Computed values

| Crystal | System | Theory | Remark | Segregation energy from a substitutional site in bulk IrAl (negative if bound) (most stable site) [eV] |
|---|---|---|---|---|
| substitutional Cl on the Al site at the Σ3 (111)[11̄0] symmetric tilt grain boundary of CsCl-type IrAl | solute coverage of one atom per 0.62 nm² | PBEsol | not checked against measurements | -1.61 |